DFT results

| Compound | Case | Method | Remark | ⁶⁷Zn NQCC (C_Q) [MHz] | η (EFG) |
|---|---|---|---|---|---|
| InGaZnO₄ in the amorphous phase | Zn atom (neighbours O at 1.94, 1.99 and 2.12 Å; H at 1.54 Å; nearest metal Zn at 3.05 Å; 1.54 Å from the defect) at an O vacancy holding one H (charge -1; as H on metal; the missing O was bonded to 2 Ga and 2 Zn; nearest metals Zn at 2.0 Å, Ga at 2.0 Å, Zn at 2.0 Å, Ga at 2.4 Å and Zn at 3.3 Å) | HSE06 on r2SCAN geometries | such values missed their lab check; a learned potential made the glass; metals trap two of the electrons, and in HSE06 such forms are almost never as stable as charge +1 | -31.8 | 0.69 |